Calculated properties

1. hydroxylated α-cristobalite SiO2(101) (single silanols, 4.9 OH/nm²), band of the bend of OH bonded to Hf and Ta (mixed with the Hf-O stretch of O bonded to Hf and Ta; the lower in wavenumber of 2 such; one mode per cell) at the reacting site after the step Ta-O-H* + HfCl4 → Ta-O-HfCl3* + HCl (earlier: TaCl5 binds at O-H and loses Cl as HCl, then H2O replaces the grafted group's Cl with OH, releasing HCl (four times)), cell area 1.6 nm²: r2SCAN+rVV10 (remark: the product may have lower forms) contribution of the assigned motion to the band 51 %